{"formula": "RuAl", "sg": "Pm-3m", "case": "randomly placed Ru vacancies, 6.1 per 100 lattice sites, or 12% of the Ru sites", "xc": "LDA on PBEsol geometries", "density of states at the Fermi level [states/(eV atom)]": 0.76}